First-principles data

EuPdF6 [R-3] by r2SCAN => volume 15.6 Å³ per atom
KIr₂O₂Cl₆ [Immm] by r²SCAN+rVV10 => volume 21.0 Å³ per atom